DFT results

With rev-vdW-DF2, we obtain for an adlayer of CH3O on Si/Ti-terminated Ti5Si3(0001) (1.44 nm² cell) (remark: the surface itself rearranges; the program warned about an electronic state) a φ (coverage 9.7 nm⁻²) of 2.82 eV and a Bader net charge per adsorbed species (mean) at 9.7/nm² of -0.69 e.
With r²SCAN on HSE06 geometries, we obtain for Au on Si's site next to Bi on Si's site in diamond cubic Si [Fd-3m] (charge +1, spin 3/2, about C3v symmetry, nucleus: Si with 4 Si at 2.35 to 2.36 Å, 5.92 Å from the atom with the most spin, mean of 6 alike) (remark: the ground state is unsure) a net spin within the atom's Voronoi cell of 0.033 electrons.
Calculations on a Cl atom (in C2H6ClSi; bonded to Si) of reacted SiMe2Cl2 (split into C2H6ClSi (on O) and Cl (on Al)) on bare α-Al2O3(0001) (coverage 0.73 per nm²) with PBEsol ΔSCF on r²SCAN+rVV10 geometries (remark: not checked against measurements; other products may be lower) yield a core-level Cl 2p3/2 binding-energy shift (relative to Cl bonded to Si in gaseous SiMe2Cl2) of -1.51 eV.
With r²SCAN on HSE06 geometries, we obtain for the Mg_Ga–V_As center in zinc-blende GaAs (charge +1, spin 1/2, about C3v symmetry, nucleus: As with 4 Ga at 2.43 to 2.49 Å, 2.43 Å from the atom with the most spin, mean of 3 alike) (remark: this charge is never the stable one; not fully relaxed; the isotropic part lacks core polarization; in a test radical the isotropic part was over 25% off the all-electron value) an isotropic part of the ⁷⁵As hyperfine interaction of 2.83 MHz and an axial hyperfine interaction parameter b for ⁷⁵As (where A∥ = a + 2b) of 6.42 MHz.
Calculations on a Zn atom (bonded to 4 O at 1.93 to 1.99 Å) (the lower in coupling of 2 such) in amorphous Ga-Zn-O with Ga:Zn = 1:2 (sample 6, generated by quenching, no defect introduced) with HSE06 on r²SCAN geometries (remark: such values missed their lab check; a learned potential made the glass; the sign means little, as η is near 1) yield a zinc-67 quadrupolar coupling C_Q of -13.5 MHz.
Calculations on the C_O–Si_Zr center in monoclinic ZrO₂ (charge +3, spin 1/2, on the O site with 3 Zr at a mean 2.09 Å, about C1 symmetry, nucleus: O with 1 Si at 1.74 Å and 3 Zr at 2.21 to 2.46 Å, 2.63 Å from the atom with the most spin) with HSE06 hybrid DFT yield a ¹⁷O isotropic hyperfine coupling constant of -8.52 MHz, a ¹⁷O dipolar hyperfine coupling T (A∥ = a_iso + 2T) of -2.84 MHz, an oxygen-17 quadrupole coupling constant (QCC) of -2.65 MHz, an asymmetry parameter of the electric-field-gradient (EFG) tensor of 0.02, a net spin within the atom's Voronoi cell of 0.017 electrons and an integrated s spin density inside the atomic PAW sphere of 0.001 electrons.
Calculations on a Cl atom (in Cl4Ta; bonded to Ta, and to Ta of the surface; one of 2 alike) of the adsorbed product of the step TaCl5 → TaCl4* + Cl* on pristine Ta(110) (coverage = 0.81/nm2) with RPBE ΔSCF on r²SCAN+rVV10 geometries (remark: its lab check passed, but had no case like this; the product may have lower forms) yield a Cl 2p3/2 core-level binding energy relative to E_F (calibrated against one experimental peak) of 199.22 eV.
Calculations on Al(C2H5)2(hfac) adsorbed on Al/Cu-terminated η2-CuAl(001) (axes b < c < a) (hfac: hexafluoroacetylacetonate) with rev-vdW-DF2 yield a maximum C–F bond distance in the adsorbate of 1.37 Å.
With PBE0-D3(BJ)/SMD//B3LYP-D4, we obtain for the Si(OH)₃-NHSiH₃ + H2O reaction in aqueous solution (Si–N cleavage, silicon nitride cluster model) (no extra explicit waters, [etchant] = 1 mol/L, direct path with no adduct formed) (remark: this method missed its lab check; ωB97M-V's Si-N barriers are far below those from measured etch rates) an overall free-energy barrier ΔG‡ (25 °C, largest climb from the reactants or any earlier minimum) of 128.6 kJ mol⁻¹ and a decadic logarithm of the Eyring–Polanyi rate per bond in s⁻¹ at 25 °C in neat water of -9.7.
Calculations on aqueous-phase scission of the germanium–oxygen bond in Ge(OH)-OGeOH (a molecular model for GeO) by the OH⁻ ion (with 3 extra explicit water molecules and 1 M etchant, via an associative route) with r²SCAN-D4/SMD//B3LYP-D4 (remark: this method missed its lab check) yield a G_rel of the product complex (25 °C, reference: infinitely separated reactants) of -57.2 kJ mol⁻¹.
With r²SCAN+rVV10 on rev-vdW-DF2 geometries, we obtain for an ordered monolayer of the phosphonic acid C11H23O3P (R-PO(OH)2 → RPO3H* + H*, R = undec-10-enyl, H* on a surface anion) on TiO₂ (anatase, (101) surface, no adsorbates) (surface density 3.45 molecules per nm², 2 in each cell) (remark: this kind of calculation missed its lab check; such changes were mostly too negative) a work function change upon coating (vacuum level shift, no band bending) of -0.87 eV.
Calculations on an O atom (bonded to 1 In and 3 Zn; 3.48 Å from the defect) at an O vacancy holding one H (charge -1; as H on metal; the missing O was bonded to 4 Zn; nearest metals Zn at 1.7 Å, Zn at 1.7 Å, Zn at 1.9 Å, Zn at 2.3 Å and Zn at 3.2 Å) in amorphous In-Zn-O with In:Zn = 1:2 with r2SCAN meta-GGA (remark: such values missed their lab check; a learned potential made the glass; it may ionize in a larger cell; metals trap two of the electrons, and in HSE06 such forms are almost never as stable as charge +1) yield a C_Q(¹⁷O) of 4.79 MHz and an EFG tensor asymmetry of 0.17.
With optB86b-vdW on r²SCAN geometries, we obtain for the Mo_Nb defect in tetragonal Nb₄N₃ [No. 139] (most favorable crystallographically distinct site) (remark: not checked against measurements) a Mo impurity formation energy, referenced to bulk Mo and bulk Nb of 1.03 eV.
With HISS, we obtain for Ga vacancy point defect near the junction of GaN(0001) and Al₀.₂₅Ga₀.₇₅N lattice-coherent with it in the plane (6.2 Å into the GaN from interface 1 (Ga-face (0001) GaN against Al₀.₂₅Ga₀.₇₅N), site bonded to 4 N) (remark: one site in one model; the defect moves or rebonds away from this site; a broken-symmetry spin state; the same calculation in HSE06 missed its lab check) a defect effective U parameter centered on charge state +2 of -1.03 eV and a defect effective U parameter centered on charge state +1 of 1.02 eV.
With HSE06 hybrid DFT, we obtain for the Se_O defect in YAG (Y₃Al₅O₁₂) (remark: a further charge may be stable; the carriers may be the host's own; a charge may not be stable) a highest stable charge state of 6 e.
Calculations on OH on Se's site in free-standing monolayer WSe2 (2H) under 2% biaxial compression with rev-vdW-DF2 (remark: not checked against measurements) yield a formation energy when neutral (from O2 gas, H2 gas and solid Se) of -0.68 eV.
Calculations on Si on Ge's site next to Si on Ge's site in diamond-cubic Ge [Fd-3m] (at the measured lattice, charge 0) with r2SCAN meta-GGA yield a Ge Bader charge averaged over 6 atoms located 3.0 Å from the center of the defect of -0.09 e, a Ge Bader charge averaged over 8 atoms located 4.2 Å from the center of the defect of 0.00 e and a Ge Bader charge averaged over 2 atoms located 5.0 Å from the center of the defect of 0.00 e.
With DD-r²SCAN, we obtain for the Si_Hf–Y_Hf center in ferroelectric orthorhombic HfO₂ (most stable geometry for each charge state) (remark: the pair may not be bound; not checked against measurements) a V_rel (q = -3, E_F = VBM) of 16.5 Å^3, a relaxation volume at charge -3, Fermi level at the bottom of the conduction band of 11.0 Å^3, a gradient of formation energy against tensile biaxial strain, (001) plane, charge -3, p-type limit (E_F at VBM) of -394 meV/% and a ∂E_form/∂ε for [100] uniaxial loading with free lateral relaxation, tensile strain positive, charge -3, Fermi energy at the VBM of -70 meV/%.
Calculations on the reaction MoO₂Cl₂* → MoO₂Cl* + Cl* on Si-terminated Mo₃Si(110) precovered with 3.7 N(CH₃)₂ per nm² (surface cell area 1.35 nm²) with RPBE//rev-vdW-DF2 (remark: the layer rearranges into a higher form than its reference, and a lower one may exist; the search may have missed a lower arrangement of the layer) yield an apparent activation energy relative to the gas-phase reactant of 1.13 eV and a transition-state destabilization relative to the clean surface, both energies referenced to the gas (positive = less stable) of 2.11 eV.
Calculations on wurtzite AlN with Nd on 4.17% of the cation sites (stress-free, one quasi-random Al46Nd2N48 cell, uniform polarization reversal through the layered hexagonal structure) with GGA-PBEsol (remark: not checked against measurements) yield an activation barrier for ferroelectric switching of 211.6 meV per formula unit, a total energy change on polarization reversal with the dopant configuration frozen of 0.0 meV per formula unit and a c-axis spontaneous polarization, half the polarization change on switching of 130.5 μC cm⁻².
Calculations on an ordered monolayer of the phosphonic acid C11H25O4P (R-PO(OH)2 → RPO3H* + ½ H2, R = 11-hydroxyundecyl) on pristine (110) face of NiAl with rev-vdW-DF2 (remark: this kind of calculation missed its lab check) yield an energetically most favourable coverage on a per-molecule basis, of 3.46 and 4.33 of 4.33 molecules/nm².
With harmonic transition-state theory on r²SCAN+rVV10//rev-vdW-DF2, we obtain for ring opening of adsorbed cyclo[C(CHC)CH(O)CHCCH] to CHCCHCH(O)CCHC* on Rh(100) (remark: the same calculation in rev-vdW-DF2 missed its lab check on barriers) a log10(k_1/s⁻¹), forward step, T = 200 °C of 4.3, a log10(k_1/s⁻¹), forward step, T = 300 °C of 5.9, a log10(k_1/s⁻¹), forward step, T = 400 °C of 7.0 and a log10 of the reverse rate constant in s⁻¹ at 300 °C of 1.5.
With PBEsol on rescaled r²SCAN geometries, we obtain for argon trapped by the titanium vacancy in tetragonal TiAl₃ [No. 139] (remark: not checked against measurements; the lowest interstitial has a host atom off its site, which may take a high barrier to reach; in the undisturbed crystal it would dissolve less, bind to vacancies much more strongly and perhaps move faster) a log₁₀ c_v for 50% Ar trapping at 100 °C (c_v in vacancies per host atom) of -50.0, a log₁₀ c_v for 50% Ar trapping at 400 °C (c_v in vacancies per host atom) of -27.8 and a log₁₀ c_v for 50% Ar trapping at 800 °C (c_v in vacancies per host atom) of -17.5.
Calculations on a Zn atom (bonded to 3 O; to 4 O without the defect; 1.94 Å from the defect) at an O vacancy with one H 2.0 Å away (charge -1; as H on metal; the missing O was bonded to 1 In and 3 Zn; the metals nearest to the vacant site are In at 1.6 Å, Zn at 1.9 Å, Zn at 2.1 Å, Zn at 2.6 Å and Zn at 3.3 Å) in amorphous In-Zn oxide (In:Zn = 1:1) with r2SCAN meta-GGA (remark: such values missed their lab check; a learned potential made the glass; it may ionize in a larger cell; metals trap two of the electrons, and in HSE06 such forms are almost never as stable as charge +1) yield a zinc-67 quadrupolar coupling C_Q of -30.1 MHz and an EFG tensor asymmetry of 0.83.